crystal & symmetry & case & method & result \\
\hline
PdTe₂ (101̄0) surface & P3̄m1 & d_slab = 17.6 Å & GGA-PBE & surface energy 0.41 J/m² \\
W3MoSi8 & Pmmm & Al substituting for Si (next to 5 Si and 5 W), 1 in 16 & rev-vdW-DF2 & density of states within about 0.4 eV of the Fermi level 0.178 states/eV per atom \\